First-principles data

C4H5N5O4 (Pc) by r²SCAN+rVV10 -> mean Bader basin volume V_Bader of C 7.9 Å^3, mean Bader basin volume V_Bader of H 4.5 Å^3, mean Bader basin volume V_Bader of O 15.1 Å^3, mean Bader basin volume V_Bader of N 10.6 Å^3
Y5ZrIr6 (Immm) by r2SCAN meta-GGA -> electric field gradient (EFG) Vzz at zirconium nuclei -2.27 ×10²¹ V/m², Zr-site field-gradient asymmetry parameter 0.18, magnitude of e²qQ/h at the Zr site 9.64 MHz, Zr NQR frequency ν_NQR (highest line) 2.87 MHz